{"formula": "t-ZrO2:Ba (P42/nmc) with 3.12% Ba on the cation sublattice and 1.56% charge-compensating V_O on the O sublattice", "case": "stress-free, one quasi-random Zr31BaO63 cell", "xc": "PBEsol", "remark": "not checked against measurements", "computed band gap (counting any defect levels) [eV]": 3.86}
{"formula": "clean, unfunctionalized surface of amorphous HfO2", "case": "reaction BuSH → SBu* + H* (by S-H scission; BuSH = butanethiol), 1.19 nm² cell", "xc": "ωB97M-V//r2SCAN+rVV10", "remark": "not checked against measurements; one patch of a glass that a learned potential made", "reaction energy from the separated reactants to the adsorbed products, with the surface annealed [eV]": -2.32}
{"formula": "rutile MgF2", "case": "P-for-F substitution", "xc": "HSE06", "zero-phonon energy for hole capture at a centre of charge +1 [eV]": 4.85, "lattice relaxation energy for hole capture by the +1 charge state [eV]": 3.04, "emission peak energy for radiative hole capture in charge state +1 [eV]": 1.81, "photoluminescence linewidth at 300 K for recombination of a valence-band hole with the defect in charge state +1 [eV]": 1.01}
{"formula": "Si–F bond-breaking reaction of Si(OH)F2-F with water in the aqueous phase", "case": "3 further explicit waters, in pure water, associative path", "xc": "r2SCAN-D4/SMD//B3LYP-D4", "remark": "this method missed its lab check", "ΔG‡ at 25 °C (maximum rise in G from the reactants or any prior minimum) [kJ mol⁻¹]": 24.9, "log10(k_Eyring/s⁻¹) per bond at 25 °C in pure water": 8.4}
{"formula": "bare W(110) surface", "case": "Mo(CO)6 adsorbed on a full inhibitor layer of thiophene (bound by thiophene → C4H4S*; 2.7 per nm²), less one molecule per cell,, 1.48 nm² cell", "xc": "transition-state theory on rev-vdW-DF2//r2SCAN+rVV10", "remark": "not checked against measurements; with estimated vibrations", "log10 k_des (k_des in s⁻¹) for desorption of the intact molecule at 150 °C": 12.2}
{"formula": "gas-phase DEA reaction CF2Cl2 + e⁻ → CFCl2 + F⁻", "xc": "r2SCAN-D4//ωB97X-D3(BJ)", "remark": "not checked against measurements", "0 K thermochemical threshold energy [eV]": 1.46}
{"formula": "Al21 Pd8", "sg": "I4_1/a, tetragonal", "xc": "rev-vdW-DF2", "remark": "not checked against measurements; counts from a falsely ferromagnetic state of an element", "Gibbs free energy of formation at 200 °C (harmonic approximation) [eV per atom]": -0.546, "Gibbs free energy of formation at 300 °C (harmonic approximation) [eV per atom]": -0.544, "Gibbs free energy of formation at 400 °C (harmonic approximation) [eV per atom]": -0.542}
{"formula": "amorphous TiO2 with 4.1 OH per nm²", "case": "reaction Ru(tmm)(CO)3 → Ru(tmm)(CO)2* + CO (Ru(tmm)(CO)3 = tricarbonyl(trimethylenemethane)ruthenium) at a full inhibitor layer of acetic acid (bound by AcOH + OH* → C2H3O2* + H2O; 4.1 per nm²), less one molecule per cell,, 1.46 nm² cell", "xc": "ωB97M-V//r2SCAN+rVV10", "remark": "not checked against measurements; its electronic state is in doubt; one patch of a glass that a learned potential made", "adsorbed-product state energy with respect to the isolated reactants [eV]": 0.33, "reaction energy to the fully separated products, referenced to the separated reactants [eV]": 0.62}
{"formula": "ZrBr", "sg": "R-3m", "xc": "rev-vdW-DF2", "minimum Br-Zr distance [angstrom]": 2.775, "closest Zr–Zr separation [angstrom]": 3.089}
{"formula": "SiH(SiH3)2-H + H2SO5 reaction (aqueous Si-H oxidation, cluster model of Si)", "case": "3 further explicit waters, etchant at 1 mol/L, its parts already together, one-step oxidation", "xc": "ωB97M-V/SMD//B3LYP-D4", "remark": "this method missed its lab check", "complexation free energy at 25 °C (reactant complex minus separated reactants) [kJ mol⁻¹]": 31.7, "relative Gibbs energy of the post-reaction complex (25 °C, separated reactants as zero) [kJ mol⁻¹]": -396.2}
{"formula": "amorphous In-Ga-Zn-O (In:Ga:Zn = 3:2:1)", "case": "Ga atom (bonded to 4 O; 2.61 Å from the defect) at an O vacancy (charge 0; the missing O was bonded to 2 In and 1 Ga; nearest metals In at 1.8 Å, In at 2.3 Å, Ga at 2.6 Å, Ga at 3.0 Å and Ga at 3.3 Å)", "xc": "r2SCAN", "remark": "such values missed their lab check; a learned potential made the glass; it may ionize in a larger cell", "⁷¹Ga quadrupolar coupling constant C_Q [MHz]": 23.8, "asymmetry ηQ of the quadrupole coupling tensor": 0.60}
{"formula": "the gas-phase dissociation MoO2(Me-amd)2⁻ (rearranged) → MoO2(Me-amd) + Me-amd⁻", "case": "Me-amd: N,N'-dimethylacetamidinato", "xc": "ωB97M-V//ωB97X-D3(BJ)", "remark": "not checked against measurements", "ΔE_diss(0 K) [eV]": 2.03}
{"formula": "bare (0001) surface of α-Al2O3", "case": "Si atom (in Cl2HSi; bonded to H and 2 Cl, and to O of the surface) of reacted SiHCl3 (split into Cl2HSi (on Al and O) and Cl (on Al)), coverage 0.73 per nm²", "xc": "PBEsol ΔSCF on r2SCAN+rVV10 geometries", "remark": "not checked against measurements; other products may be lower", "Si 2p3/2 core-level binding energy shift ΔEB referenced to Si coordinated by H and 3 Cl in the free SiHCl3 molecule [eV]": -1.10}
{"formula": "one Cr atom on free-standing monolayer 1H-WS2 with two S vacancies, one in each face and as close as they can be", "case": "where it lands, in a periodic sheet of 79 atoms", "xc": "r2SCAN+rVV10", "top filled electronic level, measured from the vacuum level on the side where the atom sits [eV]": -4.93, "lowest unoccupied level relative to vacuum on the atom side [eV]": -4.24}
{"formula": "HfO2/SiO2 on Si(001)", "case": "Si atom (bonded to 1 O at 1.65 Å, 1 Cl at 2.08 Å and 2 Si at 2.29 to 2.31 Å; bonded to the added Cl; 0.8 Å into the Si from the Si/SiO2 interface at the channel's upper face) at a Si dangling bond (backed by two Si and one O) with added Cl (charge 0; 0.2 Å into the Si from the Si/SiO2 interface at the channel's upper face) in a stack", "xc": "PBEsol ΔSCF on HSE06 geometries", "remark": "atoms' shifts narrowly missed their lab check; one small model of the interface; the frozen core made Si's shifts 12% too large in test molecules", "binding-energy shift of the Si 2p photoemission line from its mean position in the defect-free Si interior [eV]": 1.52, "ΔE_init(Si 2p) relative to the mean binding energy inside the defect-free Si [eV]": 0.97, "final-state contribution to the Si 2p core-level shift relative to the mean line inside defect-free Si [eV]": 0.55}
{"formula": "NH* on Ni(111)", "case": "0.85 nm² cell", "xc": "RPBE//rev-vdW-DF2", "remark": "not checked against measurements", "E_form per adsorbate (mean, 1.2 nm⁻², reference states NH3(g), H2(g)) [eV]": 0.28, "E_form per adsorbate (mean, 4.7 nm⁻², reference states NH3(g), H2(g)) [eV]": 0.34, "E_form per adsorbate (mean, 7.1 nm⁻², reference states NH3(g), H2(g)) [eV]": 0.56, "E_form per adsorbate (mean, 9.4 nm⁻², reference states NH3(g), H2(g)) [eV]": 0.66}
{"formula": "an O vacancy near the interface of amorphous Hf0.5Zr0.5O2 on amorphous SiO2", "case": "3.1 Å into the amorphous SiO2 from interface 1, at a site bonded to 2 Si", "xc": "TASK", "remark": "one site in one model; a metastable level in HSE06; a nearby site is lower; a lower state of another sort isn't counted; not converged with the cell's size; the same calculation in HSE06 missed its lab check", "defect level (+2/+1) above EV of a-Hf0.5Zr0.5O2 [eV]": 2.66}
{"formula": "amorphous InGaZnO4 quenched at 270 K/ps", "case": "Zn atom (bonded to 5 O; 2.52 Å from the defect) at interstitial H (charge +1; as a hydroxyl; nearest metals Ga at 2.3 Å, Zn at 2.5 Å, Zn at 2.7 Å, In at 2.8 Å and In at 3.5 Å)", "xc": "r2SCAN", "remark": "such values missed their lab check; a learned potential made the glass; includes a lasting rearrangement of the glass", "⁶⁷Zn quadrupolar coupling constant C_Q [MHz]": 24.0, "asymmetry ηQ of the quadrupole coupling tensor": 0.12}
{"formula": "rupture of the Si–O bond of Si(OH)3-OSi(OH)3 (a molecular model of SiO2) on water attack assisted by 1,2-diaminoethane in aqueous medium", "case": "3 further explicit waters, etchant at 1 mol/L, associative path", "xc": "ωB97M-V/SMD//B3LYP-D4", "remark": "this method missed its lab check", "electronic energy of the reactant complex relative to the isolated reactants [kJ mol⁻¹]": -84.3, "ΔEel(separated reactants → TS1, Si–O formation + H transfer) [kJ mol⁻¹]": -43.2, "electronic energy of the intermediate adduct with respect to the isolated reactants [kJ mol⁻¹]": -66.5, "electronic energy ΔE of the second TS (rupture of the Si–O bond) measured from the separated reactants [kJ mol⁻¹]": -48.4, "relative electronic energy of the product complex (separated reactants set to zero) [kJ mol⁻¹]": -80.6}
{"formula": "bare Mo(110)", "case": "reaction MoO2Cl2 → MoO2Cl* + Cl* at a full inhibitor layer of ethanethiol (bound by EtSH → C2H5S* + ½ H2; 5.9 per nm²), less one molecule per cell,, 1.54 nm² cell, gas at 10 Pa", "xc": "transition-state theory on rev-vdW-DF2//r2SCAN+rVV10", "remark": "not checked against measurements; from a constrained structure, not a true saddle; the adsorbed precursor is ionized, so this holds only at about one per cell; the rate leaves out the wait in a deeper state, so may be far too fast; the top may be a constrained point on the way into the layer; with estimated vibrations", "log10 of the net rate per site in s⁻¹ at 250 °C, ignoring competing reactions": 4.2, "log10 of the net rate per site in s⁻¹ at 400 °C, ignoring competing reactions": 4.0, "log10 of the net rate per site in s⁻¹ at 550 °C, ignoring competing reactions": 3.5}
{"formula": "SiHCl2 adsorbed on CoSi(100) exposing both Co and Si atoms", "xc": "rev-vdW-DF2", "total net Bader charge summed over the adsorbate atoms [e]": -0.15, "ΔWF on adsorption, 1.17 nm² per adsorbate [eV]": 0.18, "ω_max of the adsorbate (harmonic) [1/cm]": 1649}
{"formula": "Ag4 Sc1", "sg": "I4/m, tetragonal", "case": "r2SCAN structure", "xc": "PBEsol", "ρλ along the a axis at constant λ [×10⁻¹⁶ Ω m²]": 16.8, "ρ₀λ product along c (constant mean free path approximation) [×10⁻¹⁶ Ω m²]": 15.3, "ρ×λ figure of merit (constant mean free path, from the isotropic average of the conductivity tensor) [×10⁻¹⁶ Ω m²]": 16.2}
{"formula": "product complex of the vapor-phase ligand redistribution Rh(CH2CHCH2)3 + SiH(CH3)3 → RhH(CH2CHCH2)2 + Si(CH2CHCH2)(CH3)3", "case": "singlet", "xc": "PBE0-D3(BJ)//ωB97X-D3(BJ)", "remark": "not checked against measurements", "relative enthalpy at 298 K (vs. separated reactants) [kJ mol⁻¹]": -28.1}
{"formula": "an extra Mg atom in amorphous SiO2 of ordinary density, built by bond switching", "case": "Fermi level at mid-gap", "xc": "PBEsol on r2SCAN geometries", "remark": "not checked against measurements; the glass is a bond-switching model", "ground-state charge state [e]": 2}